According to r2SCAN+U+rVV10, trigonal Cs3I8Mn2Rb [#164] has a magnitude of the Mn quadrupole coupling constant of 22.7 MHz and a max. NQR freq. (Mn) of 6.80 MHz.

At the r2SCAN meta-GGA level, orthorhombic Ba2NNbO3 [#63] shows a magnitude of the Nb quadrupole coupling constant of 9.07 MHz, a max. NQR freq. (Nb) of 1.46 MHz, an electric field gradient (EFG) V_zz at nitrogen nuclei of -2.87 ×10²¹ V/m², an EFG asymmetry (N) of 0.28, a magnitude of the N quadrupole coupling constant of 1.42 MHz and a max. NQR freq. (N) of 1.16 MHz.

According to r2SCAN meta-GGA, rhombohedral CIn2Ti2 [#166] has a magnitude of the In quadrupole coupling constant of 369 MHz, a max. NQR freq. (In) of 61.5 MHz, an electric field gradient (EFG) V_zz at carbon nuclei of 0.21 ×10²¹ V/m² and an EFG asymmetry (C) of 0.00.

According to r2SCAN+U, rhombohedral B2MnO6Sn [#148] has a magnitude of the O quadrupole coupling constant of 5.10 MHz and a max. NQR freq. (O) of 1.42 MHz.

At the r2SCAN+U+rVV10 level, tetragonal BrNiO [#129] shows a magnitude of the O quadrupole coupling constant of 3.33 MHz, a max. NQR freq. (O) of 1.00 MHz, an electric field gradient (EFG) V_zz at bromine nuclei of -31.9 ×10²¹ V/m², an EFG asymmetry (Br) of 0.03, a magnitude of the Br quadrupole coupling constant of 238 MHz and a max. NQR freq. (Br) of 119 MHz.

At the r2SCAN+rVV10 level, orthorhombic K2MnS2 [#72] shows a magnitude of the Mn quadrupole coupling constant of 14.4 MHz, a max. NQR freq. (Mn) of 4.22 MHz, an electric field gradient (EFG) V_zz at sulfur nuclei of -2.81 ×10²¹ V/m², an EFG asymmetry (S) of 0.28, a magnitude of the S quadrupole coupling constant of 4.72 MHz and a max. NQR freq. (S) of 2.39 MHz.

According to r2SCAN meta-GGA, tetragonal Au6BiZn [#123] has a magnitude of the Bi quadrupole coupling constant of 231 MHz and a max. NQR freq. (Bi) of 38.5 MHz.

According to r2SCAN meta-GGA, orthorhombic GeNi2Zr [#63] has a magnitude of the Zr quadrupole coupling constant of 14.4 MHz, a max. NQR freq. (Zr) of 3.88 MHz, an electric field gradient (EFG) V_zz at germanium nuclei of 3.79 ×10²¹ V/m², an EFG asymmetry (Ge) of 0.29, a magnitude of the Ge quadrupole coupling constant of 17.9 MHz and a max. NQR freq. (Ge) of 2.97 MHz.

At the r2SCAN+U level, orthorhombic Al2CuF2O7Si2 [#62] shows a magnitude of the Al quadrupole coupling constant of 2.36 MHz, a max. NQR freq. (Al) of 0.672 MHz, an electric field gradient (EFG) V_zz at silicon nuclei of 1.72 ×10²¹ V/m², an EFG asymmetry (Si) of 0.19, an electric field gradient (EFG) V_zz at fluorine nuclei of 10.3 ×10²¹ V/m² and an EFG asymmetry (F) of 0.09.

According to r2SCAN+rVV10, triclinic C14H14Cl2CuN2O2 [#2] has a magnitude of the Cu quadrupole coupling constant of 72.5 MHz, a max. NQR freq. (Cu) of 36.4 MHz, an electric field gradient (EFG) V_zz at oxygen nuclei of -17.0 ×10²¹ V/m², an EFG asymmetry (O) of 0.25, a magnitude of the O quadrupole coupling constant of 10.5 MHz and a max. NQR freq. (O) of 3.12 MHz.

At the r2SCAN meta-GGA level, Li4Mg2HgGa [P-4m2] shows a magnitude of the Ga quadrupole coupling constant of 6.36 MHz and a max. NQR freq. (Ga) of 3.18 MHz.

According to r2SCAN+rVV10, rhombohedral K3La3S8Sn [#166] has a magnitude of the La quadrupole coupling constant of 52.3 MHz, a max. NQR freq. (La) of 11.1 MHz, an electric field gradient (EFG) V_zz at tin nuclei of -0.87 ×10²¹ V/m² and an EFG asymmetry (Sn) of 0.00.

At the r2SCAN meta-GGA level, hexagonal Co5Ge3Mn [#193] shows a magnitude of the Ge quadrupole coupling constant of 38.2 MHz and a max. NQR freq. (Ge) of 6.33 MHz.

According to r2SCAN meta-GGA, Hf4NbSn3 [I4/mcm] has a magnitude of the Nb quadrupole coupling constant of 40.6 MHz and a max. NQR freq. (Nb) of 6.77 MHz.

According to r2SCAN meta-GGA, orthorhombic Al2FeY [#63] has a magnitude of the Al quadrupole coupling constant of 7.92 MHz and a max. NQR freq. (Al) of 2.37 MHz.

At the r2SCAN+rVV10 level, BaLaCuTe2S [Cmcm] shows a magnitude of the La quadrupole coupling constant of 26.9 MHz, a max. NQR freq. (La) of 5.77 MHz, an electric field gradient (EFG) V_zz at copper nuclei of 0.88 ×10²¹ V/m², an EFG asymmetry (Cu) of 0.79, a magnitude of the Cu quadrupole coupling constant of 4.69 MHz and a max. NQR freq. (Cu) of 2.58 MHz.